Computed values

We ran r2SCAN on BaSrCuAs2 (Cmc21) (+1.5% shear strain between [001] and [010]) (remark: doubtful: it relaxed to a cell whose proportions differ from the given one's by over 8%) and found that its theoretical band gap is 0.00 eV.
We ran BEEF-vdW on Nb2W2CN3 (Amm2, orthorhombic) and found that its theoretical band gap is 0.00 eV.
We ran HISS on KGeF3 (P21/m, monoclinic) and found that its theoretical band gap is 5.51 eV.
When LaAgO2 (P63/mmc, hexagonal) is calculated with LDA, the theoretical band gap is 1.17 eV.
When Sn3Ge3Se2Te4 (Cm) is calculated with HSE06 (remark: doubtful: the cell's symmetry or starting geometry may have kept it from a lower structure), the theoretical band gap is 0.55 eV.
We ran r²SCAN+SOC on MnFr2Cl6 (Fm-3m, cubic) and found that its theoretical band gap is 1.49 eV.
We ran LDA+U on PdNiF6 (R-3) (+2.25% shear strain between [0001] and [11-20]) and found that its theoretical band gap is 1.73 eV.
We ran HSE06 on Au2Si (Cmc21, orthorhombic) and found that its theoretical band gap is 0.00 eV.